DFT results

Crystal, Case, Method, Remark, Reaction energy (final less initial state) [eV]
an N dangling bond (backed by three Ga) near the interface of Si3N4 on the polar faces of GaN, "1.0 Å into the GaN from interface 2, the N face, (000-1), of GaN against Si3N4, total charge +1, reaction: N-H + H on an anion → bare N + H2", DFT-HSE06, "one path at one site in one model; the bonds that change differ from those named; the end was held apart, and is no minimum; the H2 is bound to the site; the path dips below its start; a lower spin state wasn't relaxed; not checked against measurements", 4.67
Si4O5N2 on (001) silicon, "Si dangling bond (backed by three Si, a model of the Pb1 centre) near the interface, 1.0 Å into the Si from interface 2, total charge 0, reaction: among the atoms of Si-F + H2O, a step that breaks Si-F and Si-O and forms Si-O and Si-F", DFT-r2SCAN, one path at one site in one model; not checked against measurements, 0.82
a regular Al-O bond near the interface of Al2O3 on cation-terminated In0.5Ga0.5As(001), "1.3 Å into the amorphous Al2O3 from interface 1, the upper cation-terminated (001) face of In0.5Ga0.5As against Al2O3, total charge 0, reaction: among the atoms of Al-O + H2, a step that breaks Ga-O, O-Al, O-Al and H-H and forms Ga-H, In-O and O-H", HISS, one path at one site in one model; the start differs between HSE06 and r2SCAN; not checked against measurements, 1.24
oxygen vacancy near the a-HfO2/a-SiO2 interface, "0.8 Å into the amorphous SiO2 from interface 1, total charge +2, reaction: H in the O vacancy + H on a nearby anion → the vacancy + H2", HISS, one path at one site in one model; an end point may not be fully relaxed; may include a change elsewhere in the stack; the path dips below its start; the reactants have a lower arrangement; the products have a lower arrangement; not checked against measurements, -0.71
oxygen vacancy near the a-SiO2/a-InGaZnO4 interface, "0.8 Å into the amorphous InGaZnO4 from interface 1, total charge +2, reaction: among the atoms of H in the O vacancy + H on a nearby anion, a step that breaks In-O, Zn-O, Zn-O, O-H and Si-H and forms Ga-O, In-O, Zn-O, O-H and Si-H", DFT-HSE06, one path at one site in one model; an end point may not be fully relaxed; may include a change elsewhere in the stack; the path dips below its start; the reactants have a lower arrangement; not checked against measurements, -0.63
As dangling bond (backed by two Ga and one As) near the interface of Al2O3 on As-terminated GaAs(001), "1.2 Å into the GaAs from interface 1, the upper As-terminated (001) face of GaAs against Al2O3, total charge 0, reaction: As• + H2 → As-H + H", DFT-HSE06, "one path at one site in one model; the dangling bond's spin starts on another atom; the released atom ends up bonded, not free; not checked against measurements", 0.15
oxygen vacancy near the a-Al2O3/a-InGa3Zn2O8 interface, "0.4 Å into the amorphous Al2O3 from interface 2, total charge +2, reaction: H in the O vacancy + H on a nearby anion → the vacancy + H2", HISS, one path at one site in one model; the H2 is bound to the site; an end point may not be fully relaxed; the end is hardly a minimum; the path dips below its start; the reactants have a lower arrangement; not checked against measurements, 0.55
oxygen vacancy near the a-Al2O3/a-InGaZnO4 interface, "2.5 Å into the amorphous InGaZnO4 from interface 2, total charge +1, reaction: H in the O vacancy → the vacancy + H on a nearby anion", DFT-HSE06, one path at one site in one model; an end point may not be fully relaxed; may include a change elsewhere in the stack; the path dips below its start; the products have a lower arrangement; not checked against measurements, 0.86